Formula & Symmetry & Case & Method & Remark & Result \\
\hline
monoclinic BaSrBiCl & Cm & - & HISS & - & direction-averaged hole mass m$_h$ (harmonic mean) 0.506 m0 \\
monoclinic Sc$_2$BiSbTe$_6$ & Pm & sheet, 2 layers & r²SCAN+D3(BJ) & doubtful: the gap is so narrow that the bands may be crossed or inverted & computed bandgap energy 0.14 eV \\
monoclinic Ag$_4$CdGe$_2$S$_7$ & Cc & Pd atom occupying an Ag lattice site (site 4 of 4), 1 in 8 & PBEsol & doubtful & computed largest eigenvalue gap in the neighborhood of the Fermi level 0.268 eV \\
MgZn7SeTe7 & Cm & neutral Te interstitial, 32-atom cell & r²SCAN & - & largest displacement of a host atom 1.230 angstrom \\